{"formula": "corundum (Al2O3)", "case": "vacancy on the aluminum sublattice neighboring yttrium on the aluminum site (V_Al–Y_Al)", "xc": "HSE", "remark": "Y_Al–v_Al(+2) can rearrange into a lower defect; the host may rearrange around Y_Al–v_Al(+2); Y_Al–v_Al(+1) can rearrange into a lower defect; the host may rearrange around Y_Al–v_Al(+1); Y_Al–v_Al can rearrange into a lower defect", "transition level above valence band (+2/+1) [eV]": 0.73, "transition level below conduction band (+2/+1) [eV]": 7.37}
{"formula": "monoclinic HfO2", "case": "vacancy on the hafnium sublattice (V_Hf)", "xc": "HSE", "remark": "further charges may be stable", "transition level above valence band (+1/0) [eV]": 0.62, "transition level below conduction band (+1/0) [eV]": 5.10, "transition level above valence band (0/-4) [eV]": 1.97, "transition level below conduction band (0/-4) [eV]": 3.74}
{"formula": "baddeleyite (ZrO2)", "case": "aluminum on the zirconium site neighboring aluminum on the zirconium site (Al_Zr–Al_Zr)", "xc": "r²SCAN", "remark": "the host may rearrange around Al_Zr–Al_Zr(+1); a lower state of Al_Zr–Al_Zr(+1) may be missing", "transition level above valence band (+1/0) [eV]": 0.31}